Simulation summary

Task: estimate the LDA result for hexagonal SnCdZr₄C₂ (P6̄m2).
Answer: volume 17.4 Å³ per atom

Q: What does PET-OMat-S (machine-learned potential) give for InGa2P3 (I-4m2)?
A: The volume is 22.6 Å³ per atom.